[r2SCAN meta-GGA] Y2Pt3GaSi4 (space group P-4m2, #115): shear modulus = 36.1 GPa
[HSE06 hybrid DFT] rhombohedral LaAlO3 (space group R-3c), F on O's site next to Mg on Al's site (remark: a level of F_O–Mg_Al may be missing): (+2/+1) defect level above the top of the valence band = 0.09 eV, (+2/+1) defect level below the bottom of the conduction band = 5.37 eV, (+1/0) defect level above the top of the valence band = 0.21 eV, (+1/0) defect level below the bottom of the conduction band = 5.25 eV
[r2SCAN+U] EuGd2BeO5 (space group P21/c, #14): θCW = 17 K
[r2SCAN meta-GGA] AgAu (space group Pmma, #51), Au-197 Mossbauer data: Au quadrupole splitting = -0.54 mm/s, Vzz(Au) = -5.00 ×10²¹ V/m², η of the EFG at Au = 0.25
[r2SCAN meta-GGA] IrAgGa4 (space group Cmmm, #65), Ir-193 Mossbauer data: Ir quadrupole splitting = 1.83 mm/s, Vzz(Ir) = 11.0 ×10²¹ V/m², η of the EFG at Ir = 0.72
[r2SCAN meta-GGA] Mn4AuGaN2 (space group P-6m2, #187): Vzz(Au) = -7.86 ×10²¹ V/m², η of the EFG at Au = 0.78, magnitude of the Au quadrupole coupling constant = 104 MHz, highest NQR transition frequency for Au = 57.1 MHz
[r2SCAN + SOC] Sn2As2Te5 (space group P-3m1), electrons (remark: The undoped crystal's own electrons and holes change the coefficient by 10 μV/K or more up to 10¹⁹ per cm³ at 300 K, up to 10²⁰ at 600 K and up to 10²⁰ at 900 K, and the second set's often at heavier doping and lower temperature too. Those values, of which some even have their sign reversed, hang on the gap, and on giving electrons and holes the same relaxation time. r2SCAN usually makes a gap too narrow): S (600 K, doping 1e+21 cm⁻³) = -104 uV/K
[GW (G₀W₀@r2SCAN)] CuAlTeS (space group Cc): calculated Eg (direct) = 2.66 eV, calculated SOC-corrected band gap = 2.63 eV, calculated lowest direct bandgap including spin-orbit interaction = 2.63 eV
[r2SCAN+rVV10 with HSE06 band edges] Ba4Bi2O (space group I4mm), La on Ba's site, site 4b at 0 0.5 0.16, in the growth that favours it most (remark: further charges may be stable): defect formation energy of the +1 charge state for EF at the valence band edge = -0.56 eV, defect formation energy of the 0 charge state for EF at the valence band edge = 0.50 eV
[r2SCAN meta-GGA] Hf2CoGe2 (space group C2/m): K0 = 160 GPa
[r2SCAN+rVV10] C2/m tantalum diantimonide (20-1) covered by I41md tantalum phosphide (001) (remark: the work of separation and contact potential missed their lab checks): work of interfacial separation = 1.66 J/m2, contact potential difference V_CPD = -0.45 eV
[r2SCAN + SOC] Fe2CoSnC (space group Cmmm, #65): MAE per unit volume = 0.77 MJ/m³, E_MCA = 0.14 meV per magnetic atom
[r2SCAN meta-GGA] Cu2NiIrO6 (space group P1, #1), Ir-193 Mossbauer data: Ir quadrupole splitting = 1.58 mm/s, Vzz(Ir) = 10.0 ×10²¹ V/m², η of the EFG at Ir = 0.38
[HSE06 hybrid DFT] Sr2GaTcO6 (space group Fm-3m, #225): calculated band gap = 0.66 eV
[r2SCAN+rVV10 with HSE06 band edges] I-42d MgGeAs2(001) on I-42d CdSnP2(100), fit 3 (remark: not checked against measurements): VBO (MgGeAs2 relative to CdSnP2) = 0.19 eV
[r2SCAN meta-GGA] KNaIrF6 (space group P312, #149), Ir-193 Mossbauer data: Ir quadrupole splitting = 7.01 mm/s, Vzz(Ir) = 45.5 ×10²¹ V/m², η of the EFG at Ir = 0.00
[r2SCAN + SOC] LiVCl3 (space group C2/m, #12): E_MCA = 0.018 meV per magnetic atom
[r2SCAN + SOC] chromium nitride (space group Cmcm, #63): MAE per unit volume = 0.064 MJ/m³, E_MCA = 0.0071 meV per magnetic atom
[HSE06 hybrid DFT] K2LiMnCl6 (space group P-3m1, #164): calculated band gap = 0.85 eV
[r2SCAN meta-GGA] Ni3Au2Ga8 (space group Cmmm, #65), Au-197 Mossbauer data: Au quadrupole splitting = -0.57 mm/s, Vzz(Au) = -5.11 ×10²¹ V/m², η of the EFG at Au = 0.55
[HSE06 + SOC] ZnS (space group P63mc), holes: S (300 K, doping 1e+18 cm⁻³) = 542 uV/K, S (300 K, doping 1e+19 cm⁻³) = 347 uV/K, S (300 K, doping 1e+20 cm⁻³) = 177 uV/K, S (300 K, doping 1e+21 cm⁻³) = 64 uV/K
[r2SCAN + SOC] FePd4Zn (space group P4/mmm): local orbital moment on Fe for spin quantisation along the c axis = 0.049 μ_B, Fe orbital magnetic moment (spin quantization axis along a) = 0.038 μ_B
[HSE06 + SOC] Ba6Hf5S16 (space group I4/mmm): conductivity-to-relaxation-time ratio (undoped, a direction, 600 K) = 4e-05 ×10¹⁸ per Ω m s
[r2SCAN + SOC] Hf2Co2Ga (space group P4/mbm, #127): local orbital moment on Hf for spin quantisation along the c axis = -0.001 μ_B, Hf orbital magnetic moment (spin quantization axis along a) = 0.004 μ_B